At the isotropic Eliashberg theory in r2SCAN level, LiAgB₂ (R3m) shows a Tc (iso. Eliashberg, r2SCAN) of 20.0 K.
At the at 0 K, r2SCAN+rVV10 level, Ba₂CaBr₆ (P6̄2m) shows a largest linear electro-optic coefficient at constant strain of 0.37 pm/V, a clamped (n³r)_max of 2.7 pm/V and a maximum ratio of clamped n³r to the dielectric constant in the field direction of 0.24 pm/V.
According to r²SCAN, marcasite-type OsAs₂ (temperature: 300) has a 4-phonon to total scattering rate ratio for heat-carrying modes (phonon BTE, r2SCAN, 300 K) of 4 % and a MFP below which phonons contribute 50% of κ_lat at 300 K (r²SCAN, BTE) of 61.0 nm.
At the rev-vdW-DF2 level, WI₄Br₂ (C2/m) shows a V/N of 33.7 Å³/atom.
According to r2SCAN+rVV10, Sr₂AgO₃ (Immm) has a calculated band gap Eg of 0.00 eV.
According to HSE06, cubic perovskite barium metasilicate has a calculated direct band gap of 3.26 eV.
According to r2SCAN+rVV10, K₃AuSO₄ (P4̄3m) has an E_f of -1.46 eV atom⁻¹.
According to r2SCAN+D4, YTeCl (P2₁/m) has a low-frequency dielectric constant of 8.9.
According to r2SCAN+rVV10, Ra₂H (P3m1) has a maximum local moment m_max of 0.04 μ_B, a saturation magnetic polarisation Js of 0.06 T, an abs(P(EF)) of 36 % and an energy by which FM order is favored over the best competing order of 71 meV per magnetic atom.
According to r2SCAN+U, NaLiO (Cmce) has a lithium-7 quadrupolar coupling of 0.633 MHz.
According to r2SCAN, averaged at 300 K, AgBiSCl₂ (Cmcm) has an avg. mh* of 1.13 mₑ.
According to GGA-PBEsol, Li3BiBrCl5 (P1) has a calculated band gap Eg of 3.57 eV.
According to r²SCAN, Fe₃PtN (Pm3̄m) has a net magnetic moment μ of 1.75 μB/atom. When it is measured, the saturation moment per atom is 1.55 μB.
At the r2SCAN+rVV10 level, Ba₂MnCd₃Sb₄ (P3m1) shows an electron effective mass m* of 0.14 mₑ.
According to PET-MAD scaled to r2SCAN, in a cluster expansion on structures that the potential relaxed and DFT didn't, Ti5Ru6Sb3 (R3m) (pair: Sb Ti) has an antisite fraction at 1000 K (MLIP cluster expansion scaled to DFT) of 0.3 % and an ordering energy from an MLIP-based cluster expansion, scaled to DFT of 203 meV per atom.
According to r2SCAN+rVV10, LiSnI3 (Imm2) has a net magnetic moment μ of 0.00 μB/atom.
At the r²SCAN level, antiperovskite FeNi₃N shows a crystallographic density Dx of 7.87 g/cm³, a signed distance to the hull of all other phases (positive above) of 174 meV per atom, a cohesive energy per atom of 4.62 eV atom⁻¹ and a Fermi-level density of states of 0.97 per eV per atom.
At the GGA-PBEsol level, Ni₃SnSbS₂ (R3̄m) shows an electrical resistivity at 300 K of 18.4 μΩ cm.
At the r²SCAN level, tetragonal LaC2 (I4/mmm) shows a crystallographic density Dx of 5.27 g/cm³, a signed distance to the hull of all other phases (positive above) of -13 meV per atom, a cohesive energy per atom of 6.71 eV atom⁻¹ and a Fermi-level density of states of 0.32 per eV per atom. Experiment gives it a density of 5.35 g/cm³ (293 K).
According to r2SCAN+rVV10, BiBeHBO₄(OH) (Cc) has an E_f of -1.92 eV atom⁻¹.
According to r²SCAN, PbCdHf₂O₆ (R3) has a V/N of 13.4 Å³/atom.
At the r2SCAN, Reuss's bound at 300 K level, KW₂O₆ (Fm3̄m) shows a BR (300 K, r2SCAN) of 234 GPa.
At the r2SCAN+rVV10 level, AgSe (R3̄m) shows a V/N of 24.6 Å³/atom.
At the r²SCAN level, KZn(SO₄)F (P4/n) shows a V/N of 15.7 Å³/atom.
At the rev-vdW-DF2 level, BaCdAlH (P4/nmm) shows a crystallographic density Dx of 4.90 g/cm³ and a Fermi-level density of states of 0.371 per eV per atom.
According to r²SCAN, LiTaS₃ (C2/m) has an E_f of -1.24 eV atom⁻¹.
According to r²SCAN, orthorhombic germanium(II) selenide has an electron effective mass for density of states calculations of 0.73 mₑ, a minimum directional electron effective mass of 0.08 mₑ, an electron effective mass in the heaviest direction of 2.22 mₑ, an energy separation to the next conduction band at the CBM of 2.15 eV, a hole density-of-states effective mass of 0.71 mₑ and an effective hole mass mh* along the direction of smallest mass of 0.28 mₑ.
According to r²SCAN, LaMg₂Al (F4̄3m) has an E_f of -0.21 eV atom⁻¹.
According to r²SCAN, Li₂CuNbSe₄ (P4̄2m) has an E_f of -0.98 eV atom⁻¹.
According to r²SCAN, K₄ZnAs₂ (R3̄m) has a crystallographic density Dx of 2.42 g/cm³, a signed distance to the hull of all other phases (positive above) of -65 meV per atom and a cohesive energy per atom of 2.11 eV atom⁻¹.
According to r²SCAN, Lu₃MgPd₄ (Im3̄m) has a photon-energy span of the hyperbolic band of 0.00 eV, a CIELAB chroma C*ab of 25, a L* value of 81, a CIELAB a* of 11, a yellowness (b*) of 23 and a minimum plasma frequency over polarization directions of 6.28 eV.
According to Boltzmann equation in PET-MAD, on a structure that the potential relaxed and DFT didn't, LaLuS3 (Cmcm) (temperature: 300) has a MLIP-BTE ⟨κ_lat⟩ at 300 K of 3.57 W m⁻¹ K⁻¹, a lattice thermal conductivity (LTC) along the highest-LTC direction, MLFF-based BTE, 300 K of 4.67 W m⁻¹ K⁻¹, a lattice thermal conductivity along the least conductive direction at 300 K (BTE, machine-learned potential) of 2.98 W m⁻¹ K⁻¹, a MLIP-based Boltzmann-transport lattice thermal conductivity anisotropy (highest/lowest direction) at 300 K of 1.57, an average isotopically pure lattice thermal conductivity at 300 K (BTE, machine-learning potential) of 3.59 W m⁻¹ K⁻¹ and a mode-averaged relative phonon linewidth ⟨Γ/ω⟩ (MLFF + BTE, 300 K) of 1.8 %.